- InTe (R-3m): r²SCAN+rVV10 average phonon frequency of the In atoms 113 1/cm, average phonon frequency of the Te atoms 100 1/cm
- HfRhBi (F-43m), holes: r²SCAN + SOC (remark: The undoped crystal's own electrons and holes change the coefficient by 10 μV/K or more up to 10¹⁸ per cm³ at 600 K and up to 10¹⁹ at 900 K, and the second set's often at heavier doping and lower temperature too. Those values hang on the gap, and on giving electrons and holes the same relaxation time. HSE06 gives these bands a gap of 0.76 eV) S at carrier concentration 1e+18 cm⁻³ and T = 900 K 49 uV/K, S at carrier concentration 1e+19 cm⁻³ and T = 900 K 413 uV/K, S at carrier concentration 1e+20 cm⁻³ and T = 900 K 284 uV/K, S at carrier concentration 1e+21 cm⁻³ and T = 900 K 125 uV/K
- Mg1 Se8 Zn7 (F-43m), holes: r²SCAN + SOC S at carrier concentration 1e+18 cm⁻³ and T = 600 K 615 uV/K, S at carrier concentration 1e+19 cm⁻³ and T = 600 K 418 uV/K, S at carrier concentration 1e+20 cm⁻³ and T = 600 K 230 uV/K, S at carrier concentration 1e+21 cm⁻³ and T = 600 K 91 uV/K
- Ba3 Nb2 O18 P4 (P-1), holes: r²SCAN + SOC S at carrier concentration 1e+18 cm⁻³ and T = 600 K 713 uV/K, S at carrier concentration 1e+19 cm⁻³ and T = 600 K 515 uV/K, S at carrier concentration 1e+20 cm⁻³ and T = 600 K 317 uV/K, S at carrier concentration 1e+21 cm⁻³ and T = 600 K 123 uV/K